Simulation summary

Compound; Functional; Remark; Dielectric layer mass density [g/cc]; ε∞ of the gate dielectric
amorphous Si0.6La0.4O1.8 on monolayer WSe2; r2SCAN meta-GGA; "a learned potential made the glass; this method failed its lab check"; 4.076; 2.962
InAlAs2 with an a-MgO0.73N0.18 overlayer; r2SCAN meta-GGA; "a learned potential made the glass; this method failed its lab check"; 2.819; 3.378
amorphous La0.6Sc0.4O1.5 on AlGaAs2; r2SCAN meta-GGA; "a learned potential made the glass; this method failed its lab check"; 5.268; 4.148
4H-SiC with an a-Dy0.6In0.4O1.5 overlayer; r2SCAN meta-GGA; a learned potential made the glass; 7.647; 3.996
amorphous Er0.6Sc0.4O1.5 on InAlAs2; r2SCAN meta-GGA; "a learned potential made the glass; this method failed its lab check"; 6.895; 3.907
amorphous Hf0.9La0.1O1.95 on 4H-SiC; r2SCAN meta-GGA; a learned potential made the glass; 8.592; 4.111
amorphous Ho0.7Ta0.3O1.8 on GaN; r2SCAN meta-GGA; a learned potential made the glass; 8.440; 3.940
MoTe2 monolayer with an a-AlGaO3 overlayer; r2SCAN meta-GGA; "a learned potential made the glass; this method failed its lab check"; 3.887; 2.937
4H-SiC with an a-Ga0.9Hf0.1O1.55 overlayer; r2SCAN meta-GGA; a learned potential made the glass; 5.548; 3.504
GaAs with an a-Al2Hf2O7 overlayer; r2SCAN meta-GGA; "a learned potential made the glass; this method failed its lab check"; 6.537; 3.517
GaN with an a-Er2Ti2O7 overlayer; r2SCAN meta-GGA; a learned potential made the glass; 6.251; 4.247
InGaP2 with an a-Zr0.6Ca0.4O1.6 overlayer; r2SCAN meta-GGA; "a learned potential made the glass; this method failed its lab check"; 4.273; 3.805
GaN with an a-Lu0.8Al0.2O1.5 overlayer; r2SCAN meta-GGA; a learned potential made the glass; 8.265; 3.493
Si with an a-ZrO1.71N0.19 overlayer; r2SCAN meta-GGA; "a learned potential made the glass; this method failed its lab check"; 5.186; 4.748
GaN with an a-Si0.8Nb0.2O2.1 overlayer; r2SCAN meta-GGA; a learned potential made the glass; 2.675; 2.501
GaN with an a-Sn0.9Ta0.1O2.05 overlayer; r2SCAN meta-GGA; a learned potential made the glass; 6.238; 3.985
amorphous Er0.6Nb0.4O1.9 on GaN; r2SCAN meta-GGA; a learned potential made the glass; 6.762; 4.037
amorphous Ga0.6Ge0.4O1.24N0.31 on GaN; r2SCAN meta-GGA; a learned potential made the glass; 4.561; 3.438
4H-SiC with an a-Tb0.6Si0.4O1.7 overlayer; r2SCAN meta-GGA; a learned potential made the glass; 5.755; 3.105
4H-SiC with an a-BO1.29N0.14 overlayer; r2SCAN meta-GGA; a learned potential made the glass; 1.561; 2.032
amorphous Ba2Nd2O5 on 4H-SiC; r2SCAN meta-GGA; a learned potential made the glass; 5.596; 3.704
GaN with an a-Lu2Si2O7 overlayer; r2SCAN meta-GGA; a learned potential made the glass; 5.591; 2.824
GaN with an a-Sn0.6Si0.4O2 overlayer; r2SCAN meta-GGA; a learned potential made the glass; 4.231; 2.937
amorphous Zr0.7Er0.3O1.85 on 4H-SiC; r2SCAN meta-GGA; a learned potential made the glass; 6.297; 4.297
amorphous Si0.8La0.2O1.16N0.5 on GaN; r2SCAN meta-GGA; a learned potential made the glass; 3.367; 3.015
GaN with an a-AlNdO3 overlayer; r2SCAN meta-GGA; a learned potential made the glass; 5.131; 3.406
GaN with an a-Al0.6Mg0.4O0.95N0.24 overlayer; r2SCAN meta-GGA; a learned potential made the glass; 2.835; 2.999
Ge with an a-Y0.8Al0.2O1.5 overlayer; r2SCAN meta-GGA; "a learned potential made the glass; this method failed its lab check"; 4.629; 3.567
Si with an a-SiO2 overlayer; r2SCAN meta-GGA; "a learned potential made the glass; this method failed its lab check"; 2.308; 2.179
InAs with an a-Y0.6Zn0.4O1.3 overlayer; r2SCAN meta-GGA; "a learned potential made the glass; this method failed its lab check"; 5.097; 3.816
GaN with an a-Pr0.7Ba0.3O0.82N0.35 overlayer; r2SCAN meta-GGA; a learned potential made the glass; 5.534; 4.687
SiGe3 with an a-Si0.8Nb0.2O2.1 overlayer; r2SCAN meta-GGA; "a learned potential made the glass; this method failed its lab check"; 2.675; 2.501